Relaxed structures from a DFT study of the reaction SiH(NMe2)3 → SiH(NMe2)2* + NMe2* (dissociative adsorption) on bare Si(100), with buckled dimers (p(2×2))

They can include metastable forms, forms that only their symmetry keeps from distorting, and reference structures, such as a clean host or a free molecule. Many lattices were held, and may come from another functional. Learned potentials proposed many of the starting structures, and made any amorphous part.

A slab (6 C, 35 H, 3 N and 57 Si atoms), relaxed in r2SCAN+rVV10 with the first 32 atoms held:
101
Lattice="10.8715 0 0 0 10.8715 0 0 0 27.5" pbc="T T F"
H 0.814 0.798 6.007
H 6.227 0.815 6
H 1.92 1.904 6.007
H 7.338 1.927 6
H 3.515 3.532 6.007
H 8.969 3.509 6
H 4.622 4.638 6.007
H 10.08 4.62 6
H 6.25 6.233 6.007
H 0.791 6.251 6
H 7.356 7.339 6.007
H 1.903 7.362 6
H 3.533 8.945 6
H 8.951 8.968 6.007
H 4.644 10.056 6
H 10.057 10.074 6.007
Si 0 0 6.928
Si 5.436 0 6.928
Si 2.718 2.718 6.928
Si 8.154 2.718 6.928
Si 0 5.436 6.928
Si 5.436 5.436 6.928
Si 2.718 8.154 6.928
Si 8.154 8.154 6.928
Si 4.077 1.359 8.287
Si 9.513 1.359 8.287
Si 1.359 4.077 8.287
Si 6.795 4.077 8.287
Si 4.077 6.795 8.287
Si 9.513 6.795 8.287
Si 1.359 9.513 8.287
Si 6.795 9.513 8.287
Si 8.136 0.016 9.642
Si 5.482 2.677 9.636
Si 10.839 2.752 9.637
Si 8.159 5.429 9.646
Si 2.706 5.454 9.644
Si 0.037 8.127 9.645
Si 5.391 8.192 9.644
Si 2.74 10.839 9.64
Si 1.359 1.367 10.885
Si 4.106 4.064 10.89
Si 6.761 6.807 10.916
Si 9.532 9.521 10.913
Si 6.8 1.332 11.096
Si 9.497 4.09 11.077
Si 1.386 6.805 11.091
Si 4.058 9.507 11.112
Si 2.8 2.646 12.175
Si 8.149 8.165 12.214
Si 0.053 10.856 12.232
Si 5.423 5.431 12.25
Si 5.406 0.009 12.509
Si 8.144 2.73 12.481
Si 0 5.45 12.457
Si 2.707 8.151 12.554
Si 1.491 3.973 13.583
Si 9.63 1.334 13.719
Si 9.492 6.935 13.73
Si 6.767 9.365 13.742
Si 3.984 1.425 13.778
Si 6.618 4.033 13.766
Si 4.192 6.717 13.793
Si 1.295 9.637 13.793
Si 7.434 6.094 14.456
Si 8.829 10.148 14.463
Si 0.76 2.084 14.763
Si 3.357 4.714 14.794
Si 10.428 8.637 15.11
Si 2.366 0.377 15.185
Si 5.018 3.033 15.212
Si 5.889 7.682 15.169
H 10.241 4.608 15.569
H 0.863 6.095 15.675
H 9.143 3.278 15.951
H 2.251 7.132 16.02
C 9.997 3.854 16.318
C 1.646 6.305 16.402
N 0.278 2.926 16.514
N 2.525 5.11 16.574
H 9.903 1.271 16.928
H 4.217 6.295 17.041
H 2.769 2.588 17.338
Si 1.754 3.642 17.349
H 9.718 4.331 17.261
C 10.703 1.823 17.431
H 1.205 6.612 17.352
C 3.64 5.492 17.511
H 0.664 1.135 17.605
H 4.298 4.633 17.661
H 10.334 2.241 18.371
H 3.224 5.838 18.46
H 10.821 5.577 18.606
N 1.339 4.017 18.956
C 0.389 5.011 19.427
H 2.628 2.516 19.684
H 10.44 4.536 19.984
C 1.91 3.249 20.053
H 0.877 5.727 20.103
H 1.127 2.714 20.608
H 2.43 3.912 20.759

A slab (6 C, 35 H, 3 N and 57 Si atoms), relaxed in r2SCAN+rVV10 with the first 32 atoms held:
101
Lattice="10.8715 0 0 0 10.8715 0 0 0 27.5" pbc="T T F"
H 0.814 0.798 6.007
H 6.227 0.815 6
H 1.92 1.904 6.007
H 7.338 1.927 6
H 3.515 3.532 6.007
H 8.969 3.509 6
H 4.622 4.638 6.007
H 10.08 4.62 6
H 6.25 6.233 6.007
H 0.791 6.251 6
H 7.356 7.339 6.007
H 1.903 7.362 6
H 3.533 8.945 6
H 8.951 8.968 6.007
H 4.644 10.056 6
H 10.057 10.074 6.007
Si 0 0 6.928
Si 5.436 0 6.928
Si 2.718 2.718 6.928
Si 8.154 2.718 6.928
Si 0 5.436 6.928
Si 5.436 5.436 6.928
Si 2.718 8.154 6.928
Si 8.154 8.154 6.928
Si 4.077 1.359 8.287
Si 9.513 1.359 8.287
Si 1.359 4.077 8.287
Si 6.795 4.077 8.287
Si 4.077 6.795 8.287
Si 9.513 6.795 8.287
Si 1.359 9.513 8.287
Si 6.795 9.513 8.287
Si 8.138 0.015 9.639
Si 5.458 2.689 9.643
Si 10.836 2.757 9.637
Si 2.707 5.447 9.646
Si 8.162 5.428 9.647
Si 0.047 8.108 9.635
Si 5.399 8.187 9.644
Si 2.738 10.856 9.641
Si 1.357 1.384 10.895
Si 4.075 4.059 10.932
Si 6.766 6.799 10.926
Si 9.541 9.498 10.884
Si 6.796 1.35 11.074
Si 9.503 4.096 11.081
Si 1.384 6.781 11.094
Si 4.062 9.517 11.092
Si 8.173 8.158 12.214
Si 0.047 10.836 12.188
Si 2.703 2.71 12.254
Si 5.415 5.435 12.263
Si 5.431 0.009 12.482
Si 8.15 2.719 12.461
Si 0 5.437 12.493
Si 2.719 8.152 12.512
Si 9.634 1.306 13.649
Si 4 1.433 13.735
Si 9.539 6.961 13.748
Si 6.823 9.406 13.724
Si 1.245 9.556 13.738
Si 1.415 4.002 13.765
Si 6.709 4.104 13.761
Si 4.208 6.777 13.771
Si 7.48 6.173 14.471
Si 8.889 10.145 14.472
Si 2.239 0.445 14.95
Si 3.282 4.91 14.88
Si 0.544 2.152 14.972
Si 4.923 3.172 15.021
Si 5.915 7.749 15.122
Si 10.483 8.596 15.192
H 9.694 4.204 15.787
H 2.604 0.003 16.326
H 8.649 2.86 16.301
N 10.748 2.543 16.533
C 9.582 3.407 16.532
N 3.085 5.049 16.72
H 1.087 4.384 16.885
H 1.281 6.174 16.85
H 4.97 5.979 16.997
Si 3.811 3.137 17.139
H 3.585 7.081 17.106
C 1.7 5.225 17.209
H 6.596 4.047 17.322
C 3.942 6.073 17.347
H 9.841 0.811 17.385
H 9.457 3.879 17.516
H 0.735 0.947 17.591
C 10.675 1.515 17.556
H 1.712 5.239 18.305
N 4.932 3.412 18.432
C 6.284 3.931 18.363
H 3.929 5.931 18.432
H 10.521 1.981 18.537
H 6.989 3.246 18.857
H 6.373 4.91 18.86
H 3.491 2.775 19.819
C 4.495 3.208 19.803
H 5.172 2.525 20.335
H 4.47 4.154 20.368

A slab (6 C, 35 H, 3 N and 57 Si atoms), relaxed in r2SCAN+rVV10 with the first 32 atoms held:
101
Lattice="10.8715 0 0 0 10.8715 0 0 0 27.5" pbc="T T F"
H 0.814 0.797 6.007
H 6.227 0.815 6
H 1.92 1.904 6.007
H 7.338 1.927 6
H 3.515 3.532 6.007
H 8.969 3.509 6
H 4.622 4.638 6.007
H 10.08 4.62 6
H 6.25 6.233 6.007
H 0.791 6.251 6
H 7.356 7.339 6.007
H 1.903 7.362 6
H 3.533 8.945 6
H 8.951 8.968 6.007
H 4.644 10.056 6
H 10.057 10.074 6.007
Si 0 0 6.928
Si 5.436 0 6.928
Si 2.718 2.718 6.928
Si 8.154 2.718 6.928
Si 0 5.436 6.928
Si 5.436 5.436 6.928
Si 2.718 8.154 6.928
Si 8.154 8.154 6.928
Si 4.077 1.359 8.287
Si 9.513 1.359 8.287
Si 1.359 4.077 8.287
Si 6.795 4.077 8.287
Si 4.077 6.795 8.287
Si 9.513 6.795 8.287
Si 1.359 9.513 8.287
Si 6.795 9.513 8.287
Si 8.136 0.017 9.642
Si 5.481 2.677 9.636
Si 10.837 2.753 9.638
Si 8.157 5.43 9.646
Si 2.705 5.456 9.644
Si 0.036 8.127 9.645
Si 5.391 8.192 9.644
Si 2.739 10.839 9.641
Si 1.357 1.365 10.885
Si 4.104 4.064 10.888
Si 6.76 6.808 10.919
Si 9.529 9.518 10.914
Si 6.799 1.331 11.096
Si 9.494 4.091 11.078
Si 1.385 6.806 11.094
Si 4.058 9.506 11.113
Si 2.8 2.645 12.171
Si 5.422 5.429 12.248
Si 8.148 8.163 12.219
Si 0.052 10.852 12.231
Si 5.407 0.008 12.509
Si 8.143 2.729 12.482
Si 10.869 5.45 12.458
Si 2.708 8.151 12.556
Si 1.492 3.973 13.58
Si 9.631 1.332 13.718
Si 9.491 6.934 13.735
Si 6.765 9.364 13.746
Si 3.985 1.424 13.774
Si 6.619 4.035 13.765
Si 4.194 6.716 13.793
Si 1.295 9.636 13.793
Si 7.432 6.097 14.461
Si 8.828 10.148 14.465
Si 0.764 2.081 14.758
Si 3.357 4.713 14.79
Si 10.428 8.638 15.114
Si 2.368 0.375 15.182
Si 5.019 3.033 15.206
Si 5.886 7.684 15.177
H 10.242 4.601 15.568
H 0.867 6.1 15.694
H 9.147 3.265 15.942
H 2.261 7.13 16.039
C 9.998 3.844 16.313
C 1.656 6.301 16.417
N 0.282 2.919 16.51
N 2.531 5.102 16.573
H 9.913 1.259 16.919
H 4.23 6.277 17.039
H 2.773 2.58 17.337
Si 1.758 3.634 17.347
H 9.713 4.317 17.256
C 10.709 1.813 17.424
H 1.223 6.601 17.373
C 3.653 5.473 17.506
H 0.673 1.128 17.597
H 4.309 4.61 17.645
H 10.339 2.227 18.365
H 3.244 5.813 18.461
H 10.803 5.553 18.587
N 1.336 4.011 18.951
C 0.373 4.996 19.413
H 2.63 2.521 19.695
H 10.427 4.516 19.969
C 1.915 3.261 20.057
H 0.85 5.722 20.087
H 1.134 2.734 20.623
H 2.437 3.934 20.751

A slab (6 C, 35 H, 3 N and 57 Si atoms), relaxed in r2SCAN+rVV10 with the first 32 atoms held:
101
Lattice="10.8715 0 0 0 10.8715 0 0 0 27.5" pbc="T T F"
H 0.814 0.797 6.007
H 6.227 0.815 6
H 1.92 1.904 6.007
H 7.338 1.927 6
H 3.515 3.532 6.007
H 8.969 3.509 6
H 4.622 4.638 6.007
H 10.08 4.62 6
H 6.25 6.233 6.007
H 0.791 6.251 6
H 7.356 7.339 6.007
H 1.903 7.362 6
H 3.533 8.945 6
H 8.951 8.968 6.007
H 4.644 10.056 6
H 10.057 10.074 6.007
Si 0 0 6.928
Si 5.436 0 6.928
Si 2.718 2.718 6.928
Si 8.154 2.718 6.928
Si 0 5.436 6.928
Si 5.436 5.436 6.928
Si 2.718 8.154 6.928
Si 8.154 8.154 6.928
Si 4.077 1.359 8.287
Si 9.513 1.359 8.287
Si 1.359 4.077 8.287
Si 6.795 4.077 8.287
Si 4.077 6.795 8.287
Si 9.513 6.795 8.287
Si 1.359 9.513 8.287
Si 6.795 9.513 8.287
Si 8.148 0.011 9.645
Si 5.469 2.683 9.64
Si 10.834 2.759 9.642
Si 8.164 5.426 9.649
Si 2.694 5.457 9.637
Si 0.039 8.111 9.642
Si 5.404 8.178 9.642
Si 2.736 10.858 9.64
Si 1.357 1.382 10.905
Si 4.103 4.094 10.894
Si 6.785 6.812 10.931
Si 9.524 9.48 10.912
Si 6.813 1.353 11.082
Si 9.5 4.091 11.091
Si 1.362 6.769 11.099
Si 4.06 9.513 11.075
Si 2.715 2.77 12.206
Si 5.438 5.429 12.248
Si 0.012 10.867 12.214
Si 8.184 8.132 12.261
Si 8.14 2.731 12.494
Si 10.828 5.457 12.517
Si 2.734 8.132 12.484
Si 5.475 10.828 12.457
Si 9.617 1.314 13.708
Si 4.026 1.4 13.652
Si 1.327 3.929 13.73
Si 4.261 6.806 13.744
Si 1.204 9.454 13.735
Si 6.831 4.277 13.757
Si 9.377 6.846 13.791
Si 6.777 9.328 13.773
Si 1.958 0.65 14.427
Si 8.825 10.131 14.468
Si 4.909 3.292 14.721
Si 3.195 4.959 14.73
Si 0.403 2.226 15.134
Si 10.394 8.549 15.134
Si 7.73 5.921 15.211
Si 5.952 7.657 15.214
H 6.813 1.87 16.505
H 1.997 7.066 16.504
H 4.604 0.964 16.701
N 5.046 3.029 16.678
N 3.019 5.216 16.699
H 3.774 7.227 16.654
H 7.105 3.613 16.751
H 0.922 4.98 16.783
H 3.183 1.998 16.872
H 5.636 5.597 16.861
C 6.479 2.761 17.044
C 2.891 6.684 17.008
H 1.8 3.489 17.084
C 4.229 1.881 17.162
C 1.807 4.563 17.271
Si 4.621 4.671 17.372
H 6.552 2.588 18.122
H 2.777 6.811 18.09
H 4.32 1.798 18.249
H 1.755 4.773 18.343
H 6.228 6.066 19.047
N 4.647 4.668 19.065
H 3.099 3.28 19.439
C 5.619 5.507 19.761
C 3.816 3.901 19.977
H 6.288 4.894 20.379
H 5.11 6.224 20.418
H 4.431 3.243 20.606
H 3.251 4.567 20.644

A slab (6 C, 35 H, 3 N and 57 Si atoms), relaxed in r2SCAN+rVV10 with the first 32 atoms held:
101
Lattice="10.8715 0 0 0 10.8715 0 0 0 27.5" pbc="T T F"
H 0.814 0.798 6.007
H 6.227 0.815 6
H 1.92 1.904 6.007
H 7.338 1.927 6
H 3.515 3.532 6.007
H 8.969 3.509 6
H 4.622 4.638 6.007
H 10.08 4.62 6
H 6.25 6.233 6.007
H 0.791 6.251 6
H 7.356 7.339 6.007
H 1.903 7.362 6
H 3.533 8.945 6
H 8.951 8.968 6.007
H 4.644 10.056 6
H 10.057 10.074 6.007
Si 0 0 6.928
Si 5.436 0 6.928
Si 2.718 2.718 6.928
Si 8.154 2.718 6.928
Si 0 5.436 6.928
Si 5.436 5.436 6.928
Si 2.718 8.154 6.928
Si 8.154 8.154 6.928
Si 4.077 1.359 8.287
Si 9.513 1.359 8.287
Si 1.359 4.077 8.287
Si 6.795 4.077 8.287
Si 4.077 6.795 8.287
Si 9.513 6.795 8.287
Si 1.359 9.513 8.287
Si 6.795 9.513 8.287
Si 8.138 0.014 9.63
Si 5.475 2.678 9.635
Si 10.83 2.765 9.642
Si 2.713 5.441 9.647
Si 8.166 5.43 9.65
Si 0.054 8.099 9.637
Si 5.393 8.192 9.643
Si 2.725 10.862 9.649
Si 1.35 1.401 10.909
Si 4.104 4.054 10.911
Si 6.765 6.808 10.915
Si 9.532 9.49 10.865
Si 6.81 1.344 11.076
Si 9.51 4.11 11.101
Si 1.386 6.766 11.105
Si 4.045 9.512 11.095
Si 8.167 8.162 12.202
Si 10.861 10.868 12.181
Si 2.716 2.74 12.253
Si 5.427 5.437 12.25
Si 5.418 0.005 12.464
Si 8.143 2.736 12.47
Si 0.028 5.431 12.537
Si 2.725 8.122 12.53
Si 9.639 1.367 13.688
Si 4.092 1.5 13.744
Si 9.514 6.959 13.739
Si 6.778 9.384 13.701
Si 1.185 9.514 13.709
Si 1.434 3.952 13.811
Si 6.644 4.053 13.76
Si 4.201 6.707 13.798
Si 2.03 0.688 14.427
Si 8.804 10.215 14.436
Si 7.462 6.113 14.454
Si 3.353 4.8 14.961
Si 0.436 2.218 15.124
Si 5.916 7.71 15.121
Si 5.05 3.078 15.225
Si 10.374 8.667 15.172
H 1.799 7.111 15.495
H 2.971 9.147 16.047
H 10.834 4.825 16.22
N 2.972 5.249 16.835
H 9.452 5.761 16.789
Si 1.843 6.768 16.926
H 1.542 3.664 17.043
C 10.394 5.289 17.107
H 4.706 6.484 17.096
C 3.097 9.219 17.13
H 4.167 9.369 17.327
H 4.959 4.734 17.351
H 3.204 3.26 17.507
C 2.438 4.041 17.535
C 4.272 5.572 17.509
H 2.546 10.105 17.481
N 0.405 6.283 17.694
H 10.152 4.486 17.817
N 2.611 8.013 17.779
H 9.674 7.553 18.199
H 2.204 4.297 18.572
H 4.099 5.7 18.581
C 10.574 7.119 18.656
H 0.33 7.942 18.994
C 2.875 7.994 19.204
H 3.956 8.022 19.406
H 10.269 6.525 19.528
H 2.461 7.095 19.669
H 2.422 8.865 19.7

A slab (6 C, 35 H, 3 N and 57 Si atoms), relaxed in r2SCAN+rVV10 with the first 32 atoms held:
101
Lattice="10.8715 0 0 0 10.8715 0 0 0 27.5" pbc="T T F"
H 0.814 0.797 6.007
H 6.227 0.815 6
H 1.92 1.904 6.007
H 7.338 1.927 6
H 3.515 3.532 6.007
H 8.969 3.509 6
H 4.622 4.638 6.007
H 10.08 4.62 6
H 6.25 6.233 6.007
H 0.791 6.251 6
H 7.356 7.339 6.007
H 1.903 7.362 6
H 3.533 8.945 6
H 8.951 8.968 6.007
H 4.644 10.056 6
H 10.057 10.074 6.007
Si 0 0 6.928
Si 5.436 0 6.928
Si 2.718 2.718 6.928
Si 8.154 2.718 6.928
Si 0 5.436 6.928
Si 5.436 5.436 6.928
Si 2.718 8.154 6.928
Si 8.154 8.154 6.928
Si 4.077 1.359 8.287
Si 9.513 1.359 8.287
Si 1.359 4.077 8.287
Si 6.795 4.077 8.287
Si 4.077 6.795 8.287
Si 9.513 6.795 8.287
Si 1.359 9.513 8.287
Si 6.795 9.513 8.287
Si 8.117 0.041 9.645
Si 5.456 2.697 9.645
Si 10.851 2.736 9.643
Si 8.191 5.397 9.64
Si 2.687 5.465 9.645
Si 0.008 8.135 9.646
Si 5.416 8.172 9.637
Si 2.751 10.851 9.636
Si 1.365 1.35 10.907
Si 4.048 4.059 10.912
Si 6.798 6.772 10.895
Si 9.496 9.53 10.911
Si 6.798 1.388 11.104
Si 9.518 4.062 11.096
Si 1.34 6.794 11.086
Si 4.098 9.52 11.071
Si 2.712 2.696 12.249
Si 5.465 5.379 12.204
Si 8.143 8.143 12.224
Si 10.87 10.869 12.229
Si 2.692 8.192 12.443
Si 5.431 0.023 12.487
Si 8.19 2.706 12.534
Si 0.002 5.419 12.505
Si 4.153 6.761 13.628
Si 3.917 1.358 13.744
Si 9.393 6.819 13.743
Si 6.965 9.58 13.746
Si 9.632 1.245 13.756
Si 1.392 3.94 13.774
Si 6.811 4.229 13.765
Si 1.398 9.688 13.757
Si 6.214 7.511 14.41
Si 10.213 8.88 14.468
Si 3.316 4.883 14.744
Si 4.979 3.172 14.833
Si 0.622 2.043 15.021
Si 7.721 5.924 15.177
Si 8.647 10.458 15.159
Si 2.37 0.371 15.253
H 9.929 4.216 15.859
H 8.863 2.938 16.474
N 0.085 2.548 16.613
C 9.826 3.454 16.639
N 3.302 5.076 16.657
H 5.18 6.074 16.754
H 3.758 7.147 16.793
H 1.476 6.131 16.878
Si 4.18 3.402 17.011
H 1.342 4.344 16.985
C 4.161 6.188 17.134
C 1.947 5.215 17.25
H 2.98 2.581 17.293
H 6.894 3.978 17.451
H 9.765 3.975 17.606
H 0.951 0.969 17.69
H 10.051 1.034 17.807
C 0.094 1.645 17.752
H 4.194 6.17 18.228
H 2.036 5.279 18.34
N 5.102 3.486 18.434
C 6.504 3.863 18.465
H 0.17 2.224 18.685
H 7.099 3.097 18.98
H 6.652 4.819 18.989
H 3.485 2.965 19.672
C 4.517 3.315 19.753
H 5.084 2.574 20.331
H 4.521 4.256 20.323

A slab (6 C, 35 H, 3 N and 57 Si atoms), relaxed in r2SCAN+rVV10 with the first 32 atoms held:
101
Lattice="10.8715 0 0 0 10.8715 0 0 0 27.5" pbc="T T F"
H 0.814 0.798 6.007
H 6.227 0.815 6
H 1.92 1.904 6.007
H 7.338 1.927 6
H 3.515 3.532 6.007
H 8.969 3.509 6
H 4.622 4.638 6.007
H 10.08 4.62 6
H 6.25 6.233 6.007
H 0.791 6.251 6
H 7.356 7.339 6.007
H 1.903 7.362 6
H 3.533 8.945 6
H 8.951 8.968 6.007
H 4.644 10.056 6
H 10.057 10.074 6.007
Si 0 0 6.928
Si 5.436 0 6.928
Si 2.718 2.718 6.928
Si 8.154 2.718 6.928
Si 0 5.436 6.928
Si 5.436 5.436 6.928
Si 2.718 8.154 6.928
Si 8.154 8.154 6.928
Si 4.077 1.359 8.287
Si 9.513 1.359 8.287
Si 1.359 4.077 8.287
Si 6.795 4.077 8.287
Si 4.077 6.795 8.287
Si 9.513 6.795 8.287
Si 1.359 9.513 8.287
Si 6.795 9.513 8.287
Si 8.144 0.018 9.643
Si 10.826 2.756 9.645
Si 2.712 5.447 9.646
Si 8.175 5.396 9.637
Si 0.056 8.109 9.632
Si 5.395 8.192 9.633
Si 2.708 10.87 9.648
Si 5.472 2.7 9.65
Si 1.311 1.375 10.931
Si 4.102 4.089 10.94
Si 6.781 6.789 10.866
Si 9.559 9.504 10.879
Si 6.822 1.373 11.087
Si 9.491 4.067 11.117
Si 1.376 6.764 11.093
Si 4.047 9.529 11.07
Si 8.231 8.077 12.115
Si 2.712 2.724 12.228
Si 10.832 0.01 12.277
Si 5.467 5.463 12.266
Si 5.43 0.015 12.432
Si 10.867 5.424 12.5
Si 2.698 8.172 12.489
Si 8.146 2.708 12.566
Si 6.922 9.386 13.485
Si 4.063 1.485 13.728
Si 9.495 6.929 13.715
Si 9.588 1.264 13.85
Si 1.339 3.914 13.766
Si 6.689 4.166 13.796
Si 4.175 6.813 13.773
Si 1.18 9.485 13.761
Si 2.014 0.65 14.473
Si 3.393 4.73 14.511
Si 8.687 10.14 14.844
Si 6.058 7.709 14.906
Si 7.745 5.963 14.968
Si 4.975 3.172 15.132
Si 0.457 2.216 15.186
Si 10.446 8.516 15.204
H 5.27 10.669 15.733
H 7.093 1.391 16.136
H 10.292 5.654 16.249
Si 5.948 9.522 16.385
N 7.713 10.265 16.543
N 8.218 5.659 16.618
H 9.66 4.102 16.845
C 7.589 0.83 16.931
C 9.563 5.198 16.923
H 8.587 1.247 17.098
H 6.23 5.421 17.271
H 8.456 8.475 17.425
H 7.242 3.999 17.527
C 7.242 5.102 17.537
C 8.4 9.543 17.653
H 6.998 0.919 17.849
H 9.417 9.923 17.768
H 4.42 0.466 17.868
H 9.834 5.486 17.948
N 5.262 9.411 17.941
H 5.885 7.433 18.241
H 7.455 5.428 18.565
H 7.834 9.699 18.576
C 4.529 10.502 18.563
C 5.366 8.231 18.776
H 3.525 10.17 18.858
H 4.37 7.864 19.058
H 5.039 10.869 19.466
H 5.922 8.436 19.703
